First-principles data

clean Ru(0001), reaction [C4H9S]* + Ru(EtCp)2 → EtCp* + [C4H9S]Ru(EtCp) (Ru(EtCp)2 = bis(ethylcyclopentadienyl)ruthenium) at a full inhibitor layer of butanethiol (bound by BuSH → C4H9S* + ½ H2; 5.7 per nm²), 1.57 nm² supercell, gas pressure 10 Pa by transition-state theory on optB88-vdW//r2SCAN+rVV10 (remark: not checked against measurements; from a constrained structure, not a true saddle; the final products' energy is unknown; with estimated vibrations) -> common logarithm of the net per-site reaction rate in s⁻¹ at 150 °C, competition from other reactions ignored -94.3, common logarithm of the net per-site reaction rate in s⁻¹ at 250 °C, competition from other reactions ignored -76.6, common logarithm of the net per-site reaction rate in s⁻¹ at 350 °C, competition from other reactions ignored -64.5
amorphous SiO2 surface with an OH density of 4.1 nm⁻², reaction O-[C5H15N2Si]* + MoCl5 → O-MoCl4* + [C5H15N2Si]Cl at a full inhibitor layer of tris(dimethylamino)(methyl)silane (bound by SiMe(NMe2)3 + H* → SiC5H15N2* + C2H7N; 1.4 per nm²), less one molecule per cell,, 1.45 nm² supercell, gas pressure 10 Pa by transition-state theory on rev-vdW-DF2//r2SCAN+rVV10 (remark: not checked against measurements; one patch of a glass that a learned potential made; the slab has a lower form; with estimated vibrations) -> common logarithm of the net per-site reaction rate in s⁻¹ at 250 °C, competition from other reactions ignored -19.4, common logarithm of the net per-site reaction rate in s⁻¹ at 400 °C, competition from other reactions ignored -15.4, common logarithm of the net per-site reaction rate in s⁻¹ at 550 °C, competition from other reactions ignored -12.8
amorphous Si2N2O with 1.7 NH2, 3.4 OH and 3.4 NH per nm², reaction N-H* + HfCp(NMe2)3 → N-Hf(C5H5)(NMe2)2* + HNMe2 (HfCp(NMe2)3 = (cyclopentadienyl)tris(dimethylamido)hafnium), 1.18 nm² cell, gas at 10 Pa by transition-state theory on rev-vdW-DF2//r2SCAN+rVV10 (remark: this method missed its lab check on sticking probabilities; a lower path may exist; its edge-sharing tetrahedra may be unusually reactive; one patch of a glass that a learned potential made; the slab has a lower form; with estimated vibrations) -> common logarithm of the net per-site reaction rate in s⁻¹ at 150 °C, competition from other reactions ignored -0.8, common logarithm of the net per-site reaction rate in s⁻¹ at 250 °C, competition from other reactions ignored -1.2, common logarithm of the net per-site reaction rate in s⁻¹ at 350 °C, competition from other reactions ignored -1.5, common logarithm of the net per-site reaction rate in s⁻¹ at 450 °C, competition from other reactions ignored -1.7
a-Si3N4 with an areal density of 4.3 per nm² for NH2 and 4.3 per nm² for NH, reaction Mo(CO)6 → MoC6O6(NH2)* (in which the surface's Si-N bond parts, with what it took from the surface in brackets) at a full inhibitor layer of trichloro(propyl)silane (bound by Si(nPr)Cl3 + H* → SiC3H7Cl2* + HCl; 2.6 per nm²), less one molecule per cell,, 1.16 nm² supercell, gas pressure 10 Pa by transition-state theory on r2SCAN+rVV10 (remark: not checked against measurements; from a constrained structure, not a true saddle; its edge-sharing tetrahedra may be unusually reactive; one patch of a glass that a learned potential made; the product can fall back, so it assumes a further step that takes 1 s; the slab has a lower form; with estimated vibrations) -> common logarithm of the net per-site reaction rate in s⁻¹ at 150 °C, competition from other reactions ignored -19.8, common logarithm of the net per-site reaction rate in s⁻¹ at 250 °C, competition from other reactions ignored -16.6, common logarithm of the net per-site reaction rate in s⁻¹ at 350 °C, competition from other reactions ignored -15.9
(0001) surface of wurtzite CoO bearing 5.7 bridging OH groups per square nanometre, representing cobalt native oxide, reaction [C2H3O2]* + MoO2Cl2 → Cl* + [C2H3O2]MoO2Cl* at a full inhibitor layer of acetic acid (bound by AcOH + OH* → C2H3O2* + H2O; 5.7 per nm²), 1.40 nm² supercell, gas pressure 10 Pa by transition-state theory on rev-vdW-DF2//r2SCAN+rVV10 (remark: not checked against measurements; from a constrained structure, not a true saddle; in the adsorbed product the ligand only bridges to the surface; its electronic state is in doubt; the product can fall back, so it assumes a further step that takes 1 s; this method nearly closes the oxide's gap; with estimated vibrations) -> common logarithm of the net per-site reaction rate in s⁻¹ at 250 °C, competition from other reactions ignored -8.5, common logarithm of the net per-site reaction rate in s⁻¹ at 400 °C, competition from other reactions ignored -9.5, common logarithm of the net per-site reaction rate in s⁻¹ at 550 °C, competition from other reactions ignored -10.1
amorphous Al2O3 surface with an OH density of 7.2 nm⁻², reaction butanal → butanal* (bound by its C and its O), 1.11 nm² supercell, gas pressure 10 Pa by transition-state theory on ωB97M-V//r2SCAN+rVV10 (remark: r2SCAN+rVV10 missed its lab check on sticking probabilities; includes a surface proton's move; one patch of a glass that a learned potential made; the product can fall back, so it assumes a further step that takes 1 s; the product is barely a minimum; the slab has a lower form; with estimated vibrations) -> common logarithm of the net per-site reaction rate in s⁻¹ at 150 °C, competition from other reactions ignored -9.2, common logarithm of the net per-site reaction rate in s⁻¹ at 250 °C, competition from other reactions ignored -10.2, common logarithm of the net per-site reaction rate in s⁻¹ at 350 °C, competition from other reactions ignored -11.0, common logarithm of the net per-site reaction rate in s⁻¹ at 450 °C, competition from other reactions ignored -11.5
clean TiN(100) surface, reaction ZrCl4 → ZrCl3* + Cl* at a full inhibitor layer of butanethiol (bound by BuSH → C4H9S* + ½ H2; 5.6 per nm²), 1.78 nm² supercell, gas pressure 10 Pa by transition-state theory on rev-vdW-DF2//r2SCAN+rVV10 (remark: not checked against measurements; from a constrained structure, not a true saddle; other bonds change too; the inhibitors move aside, over an unknown barrier; the reference layer relaxed to a lower form; the top may be a constrained point on the way into the layer; with estimated vibrations) -> common logarithm of the net per-site reaction rate in s⁻¹ at 150 °C, competition from other reactions ignored -34.9, common logarithm of the net per-site reaction rate in s⁻¹ at 250 °C, competition from other reactions ignored -28.2, common logarithm of the net per-site reaction rate in s⁻¹ at 350 °C, competition from other reactions ignored -23.7
amorphous HfO2 surface with an OH density of 6.7 nm⁻², reaction TiCl4 → TiCl3* + Cl*, 1.19 nm² supercell, gas pressure 10 Pa by transition-state theory on rev-vdW-DF2//r2SCAN+rVV10 (remark: this method missed its lab check on sticking probabilities; a lower path may exist; a proton moves first, over the path's highest saddle; includes a surface proton's move; one patch of a glass that a learned potential made; other bonds change too; the adsorbed molecule has a nearly broken bond; the product can fall back, so it assumes a further step that takes 1 s) -> common logarithm of the net per-site reaction rate in s⁻¹ at 150 °C, competition from other reactions ignored -5.0, common logarithm of the net per-site reaction rate in s⁻¹ at 250 °C, competition from other reactions ignored -4.1, common logarithm of the net per-site reaction rate in s⁻¹ at 350 °C, competition from other reactions ignored -4.4, common logarithm of the net per-site reaction rate in s⁻¹ at 450 °C, competition from other reactions ignored -5.7
clean W(110), reaction Hf(NMe2)4 → Hf(NMe2)3* + NMe2* (Hf(NMe2)4 = tetrakis(dimethylamido)hafnium) at a full inhibitor layer of 1,3-dimethylimidazol-2-ylidene (bound by IMe → C5H7N2* + ½ H2; 3.4 per nm²), less one molecule per cell,, 1.48 nm² supercell, gas pressure 10 Pa by transition-state theory on r2SCAN+rVV10 (remark: not checked against measurements; the product can fall back, so it assumes a further step that takes 1 s; with estimated vibrations) -> common logarithm of the net per-site reaction rate in s⁻¹ at 150 °C, competition from other reactions ignored -25.7, common logarithm of the net per-site reaction rate in s⁻¹ at 250 °C, competition from other reactions ignored -24.5, common logarithm of the net per-site reaction rate in s⁻¹ at 350 °C, competition from other reactions ignored -23.7
amorphous TiO2 with 4.1 OH per nm², reaction [C6H6N]* + MoCl5 → Cl* + [C6H6N]MoCl4 at a full inhibitor layer of aniline (bound by aniline + OH* → C6H6N* + H2O; 2.7 per nm²), 1.46 nm² cell, gas at 10 Pa by transition-state theory on r2SCAN+rVV10 (remark: not checked against measurements; from a constrained structure, not a true saddle; in the adsorbed product the ligand only bridges to the surface; its electronic state is in doubt; one patch of a glass that a learned potential made; the products lie above the transition state; with estimated vibrations) -> common logarithm of the net per-site reaction rate in s⁻¹ at 250 °C, competition from other reactions ignored 4.1, common logarithm of the net per-site reaction rate in s⁻¹ at 400 °C, competition from other reactions ignored 4.1, common logarithm of the net per-site reaction rate in s⁻¹ at 550 °C, competition from other reactions ignored 4.0
hydroxylated monoclinic ZrO2(-111) facet bearing 4.5 bridging OH groups per square nanometer, reaction [C2H5O]* + Hf(NMe2)4 → NMe2* + [C2H5O]Hf(NMe2)3 (Hf(NMe2)4 = tetrakis(dimethylamido)hafnium) at a full inhibitor layer of ethanol (bound by EtOH + OH* → C2H5O* + H2O; 4.5 per nm²), less one molecule per cell,, 1.33 nm² supercell, gas pressure 10 Pa by transition-state theory on r2SCAN+rVV10 (remark: not checked against measurements; a higher saddle may lie on the way; no saddle was found; the products lie above the transition state; with estimated vibrations) -> common logarithm of the net per-site reaction rate in s⁻¹ at 150 °C, competition from other reactions ignored -20.6, common logarithm of the net per-site reaction rate in s⁻¹ at 250 °C, competition from other reactions ignored -16.1, common logarithm of the net per-site reaction rate in s⁻¹ at 350 °C, competition from other reactions ignored -13.0
clean Mo(110), reaction MoO2Cl2 → MoO2Cl* + Cl* at a full inhibitor layer of trimethoxy(propyl)silane (bound by Si(nPr)(OMe)3 → SiC5H13O2* + CH2O* + ½ H2; 2.0 per nm²), 1.54 nm² supercell, gas pressure 10 Pa by transition-state theory on optB88-vdW//r2SCAN+rVV10 (remark: not checked against measurements; from a constrained structure, not a true saddle; the adsorbed precursor is ionized, so this holds only at about one per cell; the inhibitors move aside, over an unknown barrier; the product can fall back, so it assumes a further step that takes 1 s; the top may be a constrained point on the way into the layer; with estimated vibrations) -> common logarithm of the net per-site reaction rate in s⁻¹ at 250 °C, competition from other reactions ignored 3.4, common logarithm of the net per-site reaction rate in s⁻¹ at 400 °C, competition from other reactions ignored 2.4, common logarithm of the net per-site reaction rate in s⁻¹ at 550 °C, competition from other reactions ignored -0.3
bare Cu(111), reaction MoCl5 → MoCl4* + Cl*, 0.88 nm² cell, gas at 10 Pa by transition-state theory on rev-vdW-DF2//r2SCAN+rVV10 (remark: this method missed its lab check on sticking probabilities; the product can fall back, so it assumes a further step that takes 1 s) -> common logarithm of the net per-site reaction rate in s⁻¹ at 150 °C, competition from other reactions ignored 2.1, common logarithm of the net per-site reaction rate in s⁻¹ at 250 °C, competition from other reactions ignored 1.7, common logarithm of the net per-site reaction rate in s⁻¹ at 350 °C, competition from other reactions ignored 1.4, common logarithm of the net per-site reaction rate in s⁻¹ at 450 °C, competition from other reactions ignored 1.2